Computed values

Crystal	Case	Method	Calculated band gap Eg [eV]
intermetallic TaMo4	slab model of the (0001) surface, roughly 14 Å in thickness, a {111} face of the cubic parent, outermost molybdenum substituted with tungsten	DFT (LDA)	0.0